amorphous HfO2 with 6.7×10¹⁴ F atoms/cm², reaction Hf* + PMe3(g) → Hf(PMe3)* at a top Hf atom (originally bonded to 5 F and 1 O), 1.19 nm² cell; HSE06-D3(BJ)//r2SCAN+rVV10 (remark: not checked against measurements; a state may be metastable; one patch of a glass that a learned potential made; the surface is metastable, as it has a lower form); reaction energy for uptake of the ligand: -1.40 eV
fluorinated alpha-Al2O3(0001), 15.3 F/nm², reaction Al(dmae)* + F* + Hdmae(g) → Al(dmae)2* + HF(g) (dmae = 2-dimethylaminoethoxide) at a top Al atom (originally bonded to 3 O and 3 F), 1.37 nm² cell; ωB97M-V//r2SCAN+rVV10 (remark: not checked against measurements; a state may be metastable); reaction energy for uptake of the ligand: 0.37 eV